Computed values

- Ca1 I3 Tl1 in Cmcm: r2SCAN+rVV10 effective mass of electrons 0.56 m₀
- Ba1 Se2 Te1 in P2/m: r2SCAN+rVV10 effective mass of electrons 0.22 m₀
- B8 Ba4 O19 Te1 in Cc: r2SCAN effective mass of electrons 9.00 m₀
- Br2 C2 F4 in P21/c: r2SCAN+rVV10 effective mass of electrons 2.90 m₀